Computed values

formula; symmetry; functional; result
triclinic Na2C6O4Br2·4H2O; P-1; r2SCAN+rVV10; "number of 4p electrons per bromine atom in filled states 5.0; Br 4p-band center vs. VBM (occupied states) -3.03 eV"
tetragonal Cu2Pd9Zr; P4/mmm; r2SCAN; "color coordinate L* 81; redness (a*) -2; colour coordinate b* 1; chroma C* 2"